Simulation summary

hcp-Re symmetric tilt GB, GB plane (20-23), tilt axis [1-210] by RPBE (remark: the same calculation in r2SCAN missed its lab check) → σGB (grain boundary energy) 1.433 J/m2
gas-phase dissociative ionization e⁻ + In(MeCp)Me → InMe + MeCp⁺ + 2 e⁻ by ωB97M-V//ωB97X-D3(BJ) (remark: not checked against measurements; a ground state's spin is unsure) → thermochemical threshold at 0 K 9.08 eV
tetragonal ZrO2 (P42/nmc) whose cation sites are 6.25% Y and 6.25% Sc and whose O sites are 3.12% vacant for charge compensation, stress-free, one quasi-random Zr28Y2Sc2O62 cell by DFT-LDA (remark: the same calculation in r2SCAN+rVV10 missed its lab check) → mean static dielectric constant at fixed strain 33.3, lowest eigenvalue of the clamped static dielectric tensor 26.2, intermediate principal value of the clamped static dielectric tensor 32.8, maximum principal static dielectric constant, strain-clamped 40.9
Si(001)-(2×1), bare except at the reaction site, reaction SiH2Cl* → SiH2* + Cl* (decomposition of an adsorbed fragment; the group's Cl moves to a surface Si atom that is three or more bonds from its site, and its Si atom bonds to a surface Si atom that is two bonds from its site) at the two atoms of one dimer (Si-SiH2Cl and Ge-Cl), 2.36 nm² cell by RPBE//r²SCAN+rVV10 (remark: r2SCAN+rVV10 missed its lab check on barriers; a lower path may exist; a state with two lone dangling bonds may have a lower, spin-polarized form) → ΔE‡ 0.82 eV, reverse activation barrier Ea(rev) 1.08 eV
SiO2 on Si(001) (model 3), added F atom (bonded to 1 Si at 1.61 Å; 0.1 Å into the Si from the interface) at a Si dangling bond (backed by three Si, a centre of the Pb family) with added F (charge 0; 0.5 Å into the Si from the interface) in a stack by HSE (remark: one small model of the interface) → ground-state intrinsic atomic orbital charge q_IAO of F -0.54 e
Zr-site Ru in amorphous ZrB2, mean over sites by r²SCAN (remark: not checked against measurements; a learned potential made the glass) → E_sub with μ_Ru and μ_Zr set to the bulk elements 1.53 eV
amorphous InGaZnO4, O atom (bonded to 2 In, 1 Ga and 1 Zn; 2.87 Å from the defect) at interstitial H (charge -1; as a hydroxyl; nearest metals Zn at 2.4 Å, Zn at 2.5 Å, In at 2.6 Å, Zn at 3.0 Å and Ga at 3.4 Å) by HSE06 on r²SCAN geometries (remark: such values missed their lab check; a learned potential made the glass; metals trap two of the electrons, and in HSE06 such forms are almost never as stable as charge +1) → nuclear quadrupole coupling constant C_Q of ¹⁷O -3.69 MHz
F on O's site in amorphous Ga-Zn oxide (Ga:Zn = 1:5), charge +1, as a fluoride ion, with F bonded to Ga at 1.93 Å, Zn at 2.11 Å, Zn at 2.12 Å by r²SCAN (remark: a learned potential made the glass) → highest harmonic LVM wavenumber of the defect in a rigid host 399 cm⁻¹, QTAIM charge of that F atom -0.79 e
Si–Ge bond oxidation in SiH(OH)2-GeH3 (SiGe model cluster) by aqueous HO2⁻, 3 further explicit waters, etchant at 1 mol/L, multistep oxidation by ωB97M-V/SMD//B3LYP-D4 (remark: this method missed its lab check) → free energy of the pre-reaction complex with respect to the isolated reactants at 25 °C -13.2 kJ/mol, first transition-state free energy referenced to the reactants at infinite separation (silicon–oxygen bond formation, 25 °C) 16.3 kJ/mol, ΔG of the adduct intermediate with respect to the separate reactants at 25 °C -3.1 kJ/mol, ΔG‡ of TS2 measured from the separated reactants at 25 °C (Ge–O formation with Si–Ge and O–O scission and H transfer) 14.8 kJ/mol, Gibbs free energy of the product complex relative to the separated reactants at 25 °C -484.9 kJ/mol
amorphous HfO2 surface bearing 6.7 OH groups per nm², reaction O-H* + Ru(tmm)(CO)3 → O-Ru(CO)3(tmm·H)* (Ru(tmm)(CO)3 = tricarbonyl(trimethylenemethane)ruthenium) at a full inhibitor layer of butylphosphonic acid (bound by BuPO3H2 + OH* → PC4H10O3* + H2O; 3.3 per nm²), 1.19 nm² cell by HSE06-D3(BJ)//r²SCAN+rVV10 (remark: not checked against measurements; one patch of a glass that a learned potential made) → reaction energy to the adsorbed products, relative to the separated reactants 0.71 eV
F⁻-induced Si–H bond scission in the SiGe model cluster Si(GeH3)3–H in water, 3 further explicit waters, etchant at 1 mol/L, associative path by ωB97M-V/SMD//B3LYP-D4 (remark: this method missed its lab check) → gas-phase ΔEel part of the activation Gibbs energy at 25 °C 5.0 kJ/mol, continuum solvation term of the activation Gibbs energy ΔG‡ at 25 °C 67.4 kJ/mol, ZPE correction to the activation free energy at 25 °C -1.4 kJ/mol, thermal correction to ΔH‡ at 25 °C (ZPE not included) -1.4 kJ/mol, entropy term (-TΔS) of the free energy barrier at 25 °C 59.0 kJ/mol
gas-phase reaction Al(CH3CH(CH2)CH3)2(CH2CHCH2) → Al(CH3CH(CH2)CH3)(CH2CHCH2)(CH3) + CH3CHCH2 by rev-vdW-DF2//PBE0-D3(BJ) (remark: not checked against measurements) → ΔrH(298 K) 72.6 kJ/mol
Zr-site Rh in amorphous Ru50Zr50, mean over sites by RPBE on r²SCAN geometries (remark: not checked against measurements; a learned potential made the glass; only 1 site gave a value; sites were chosen for an easy hop of the host's atom) → vacancy binding energy, Eb, with a neighbouring Zr vacancy (positive if attractive) -0.02 eV
H_i in a-In-Ga-Zn-O (In:Ga:Zn = 2:1:3), 162-atom sample no. 4, Fermi level at the conduction band minimum, against ½H2 by HISS (remark: a learned potential made the glass; not checked against measurements; the trap may ionise in a larger cell) → E_form at the most stable site (OH beside 2 trapped e⁻, q = -1) -0.07 eV
NH2/NH-terminated amorphous Si3N4 (4.3 NH2/nm², 4.3 NH/nm²), bis(acetylacetonato)dioxomolybdenum adsorbed on a full inhibitor layer of acetylacetone (enol) (bound by Hacac + NH2* → C5H7O2* + NH3; 3.4 per nm²), 1.16 nm² cell by transition-state theory on rev-vdW-DF2//r²SCAN+rVV10 (remark: not checked against measurements; crowded by its periodic images; one patch of a glass that a learned potential made; the slab has a lower form; with estimated vibrations) → Arrhenius E_des for intact molecular desorption at 250 °C 0.85 eV, log10 of the molecular desorption rate constant in s⁻¹ at 150 °C 8.5, log10 of the molecular desorption rate constant in s⁻¹ at 250 °C 10.4, log10 of the molecular desorption rate constant in s⁻¹ at 350 °C 11.7
GaF3(01-12) at its fivefold site, reaction Ga(hfac)2* + F* → Ga vacancy + GaF(hfac)2(g) at a top Ga atom (originally bonded to 5 F), 2.01 nm² cell by r²SCAN+rVV10 (remark: not checked against measurements; a state may be metastable) → desorption energy of the volatile etch product 4.09 eV